Relaxed structures from a DFT study of the reaction SiH2Cl2* → SiHCl2* + H* on Si-terminated NbSi2(10-12) precovered with 9.1 Cl per nm²

They can include metastable forms and reference structures, such as a clean host or a free molecule. Learned potentials proposed many of the starting structures, and made any amorphous part.

A slab (Cl14Nb27Si60), relaxed in rev-vdW-DF2 with the first 45 atoms held:
101
Lattice="14.3393 0 0 -4.658 10.7008 0 0 0 25" pbc="T T F"
Si 10.837 1.617 6
Si 6.56 2.243 6.037
Si -0.275 5.184 6
Si 9.787 5.81 6.037
Si 2.952 8.751 6
Si -1.325 9.377 6.037
Si 13.782 0.504 6.487
Si 2.67 4.071 6.487
Si 5.897 7.638 6.487
Nb 8.364 0.541 6.881
Si 4.105 1.081 6.863
Nb 11.592 4.108 6.881
Si 7.332 4.648 6.863
Nb 0.479 7.674 6.881
Si 10.559 8.215 6.863
Nb 0.284 2.986 7.313
Nb 3.511 6.553 7.313
Nb 6.738 10.12 7.313
Nb 1.702 0.082 7.744
Nb 4.929 3.648 7.744
Nb 8.156 7.215 7.744
Si 9.119 3.031 7.763
Si -1.993 6.598 7.763
Si 1.234 10.165 7.763
Si 12.238 1.901 8.138
Si 1.126 5.468 8.138
Si 4.353 9.035 8.138
Si 6.803 2.023 8.588
Si 2.526 2.649 8.626
Si 10.03 5.59 8.588
Si 5.753 6.216 8.626
Si -1.082 9.157 8.588
Si 8.981 9.783 8.626
Si 9.748 0.911 9.076
Si -1.364 4.478 9.076
Si 1.863 8.045 9.076
Nb 4.331 0.947 9.47
Si 0.071 1.487 9.451
Nb 7.558 4.514 9.47
Si 3.298 5.054 9.451
Nb 10.785 8.081 9.47
Si 6.525 8.621 9.451
Nb 10.589 3.393 9.901
Nb -0.523 6.96 9.901
Nb 2.704 10.526 9.901
Nb 11.995 0.459 10.27
Si 5.113 3.467 10.33
Nb 0.905 4.043 10.323
Nb 4.138 7.639 10.296
Si 8.303 7.025 10.354
Si -2.772 10.574 10.353
Si 8.191 2.276 10.71
Si 11.444 5.862 10.688
Si 0.336 9.414 10.676
Si 2.774 2.401 11.231
Si 12.843 3.123 11.223
Si 9.136 9.525 11.212
Si 4.945 10.243 11.242
Si 5.974 6.009 11.295
Si 1.706 6.613 11.268
Si 8.955 4.934 11.642
Si -2.171 8.459 11.681
Si 5.724 1.408 11.75
Nb 0.297 1.407 11.986
Nb 3.491 4.923 12.009
Nb 6.709 8.527 12.014
Si 10.319 1.933 12.05
Si -0.722 5.48 12.141
Si 2.564 8.885 12.088
Nb 9.854 7.322 12.426
Nb 3.352 0.165 12.548
Nb 6.65 3.786 12.459
Si 12.307 0.913 12.787
Nb 11.145 4.403 12.798
Nb 0.058 8.048 12.828
Si 4.392 7.241 12.859
Nb 8.04 0.901 12.983
Si 0.994 4.058 12.974
Si -3.705 9.894 13.074
Si 4.304 2.921 13.283
Si 7.535 6.312 13.298
Si 1.093 10.311 13.318
Si 8.947 3.401 13.66
Si -2.16 6.643 13.654
Si 4.453 9.309 13.822
Cl 7.156 10.014 14.196
Si -0.198 2.338 14.261
Si 2.599 5.435 14.273
Cl 3.207 1.721 14.692
Cl 9.925 8.679 14.728
Cl -1.158 9.346 14.71
Cl 12.312 3.356 14.907
Cl 5.831 3.565 14.89
Cl 1.303 7.077 14.901
Cl 6.455 0.341 15.162
Cl 9.219 1.757 15.191
Cl 7.269 6.434 15.391
Cl -2.029 6.469 15.757
Cl 4.515 8.949 15.895
Cl 0.334 1.721 16.166
Cl 2.991 4.808 16.203
